First-principles data

- Dy₃NiAl₃Ge₂ in P6̄2m, #189: r²SCAN r2SCAN electron-phonon resistivity at room temperature in the lowest-resistivity direction 39.68 uOhm cm, maximum-to-minimum directional resistivity ratio from the r²SCAN functional 1.42, phonon contribution to the resistivity at 77 K (Ziman formula, r2SCAN meta-GGA) 6.24 uOhm cm, temperature coefficient of the phonon-limited resistivity at room temperature in r2SCAN 0.370 % per K, Drude relaxation time at room temperature (r2SCAN) 10.9 fs, intraband plasma energy at the r2SCAN level 3.20 eV
- Tc₅Si₃ in I4/mcm, #140: r²SCAN r2SCAN electron-phonon resistivity at room temperature in the lowest-resistivity direction 96.02 uOhm cm, maximum-to-minimum directional resistivity ratio from the r²SCAN functional 2.06, phonon contribution to the resistivity at 77 K (Ziman formula, r2SCAN meta-GGA) 23.92 uOhm cm, temperature coefficient of the phonon-limited resistivity at room temperature in r2SCAN 0.362 % per K, Drude relaxation time at room temperature (r2SCAN) 3.9 fs, intraband plasma energy at the r2SCAN level 2.95 eV